Computed values

The (001) surface of SrZn5 (Pnma) (ending in Zn over Zn and SrZn2) was studied in r2SCAN meta-GGA, where its outward displacement of the outermost Zn atoms relative to the slab centre equals -0.21 Å.
Within r2SCAN meta-GGA, a self-localized hole in stillwellite-type LBGO (P31) is found to have an E_ST of 0.96 eV, a level position above the VBM of 2.34 eV and a distortion energy E_dist of 1.38 eV.
δ-molybdenum mononitride(10-11) surface (P63mc) (top layer N, then N and 4 Mo and, on the other side, top layer 2 N, then 4 Mo) was studied in r2SCAN meta-GGA, where its mean E_surf equals 2.33 J/m² and its mean tensile surface stress averaged over in-plane directions equals 3.6 N/m.
Within r2SCAN meta-GGA, the (101) surface of BaBiO2Cl (Cmcm) (ending in 0.5 Cl (out of BaBiCl) over O, BaBiCl0.5 (out of BaBiCl) and O, from the bulk band edges) is found to have an ionisation energy of 6.0 eV.
Within r2SCAN meta-GGA, the (001) surface of Sc2Te (Pnma) (ending in Te (out of ScTe) over Sc (out of ScTe), Sc, Sc, Sc, Te, Sc, Te, 2 Sc, Te, Sc, Te, Sc, Sc, Sc, ScTe, ScTe and Sc) is found to have an average surface stress (f_xx + f_yy)/2 (positive in tension) of 0.8 N/m.
A complex of substitutional N and an interstitial F atom (N_Si–F_i) in Si (elemental silicon) was studied in HSE06 hybrid DFT, where its defect magnetic moment μ in the q = 0 state equals 0 μB.
Within r²SCAN+rVV10, the (010) surface of Cu2CdSnTe3Se (Cm) (ending in CdSnTeSe over Cu) is found to have a workfunction of 5.1 eV.
Measurements on SrRuO3 (perovskite, Pnma) find a work function of 5.2 eV. Within r2SCAN meta-GGA, cubic monostrontium ruthenate(100) surface (top layer RuO2, then SrO) is found to have a workfunction of 5.2 eV.
γ′-Ni3Ga(110) surface (top layer half a plane of Ni, then NiGa) was studied in r2SCAN meta-GGA, where its magnetization integrated within the sphere around each topmost Ni atom equals 0.51 μB.
Within HSE06 hybrid DFT, the (20-1) surface of Zr2O(AsO4)2 (C2/m) (ending in O over O and As, from the bulk band edges) is found to have a conduction band minimum below the vacuum level of 2.9 eV.
Li incorporated on the Mg sublattice (Li_Mg) in olivine-type Mg2SiSe4 (4c site (0.23, 0.25, 0.49)) was studied in DD-RSH-CAM (remark: further charges may be stable), where its (0/-) charge transition level above the VBM equals 0.44 eV and its (0/-) charge transition level below the CBM equals 3.13 eV.
Within HSE06 hybrid DFT, Cs2MgCl4(100) surface (Pnma) (top layer Cs, then half a plane of Cl and Cs, from the bulk band edges) is found to have an ionisation energy of 6.9 eV.